Calculated properties

one Ag atom on free-standing monolayer 1H-MoSe2 with one Se vacancy in the upper face
functional: r2SCAN+rVV10
remark: not checked against measurements
barrier to pass through the sheet from where it lands (from above): 4.81 eV
barrier to pass through the sheet from where it lands (from below): 3.11 eV

one Pt atom on free-standing monolayer h-BN with a single B vacancy
functional: RPBE on r2SCAN+rVV10 geometries
remark: not checked against measurements; leaving the opening costs more
barrier to pass through the sheet from where it lands: 1.45 eV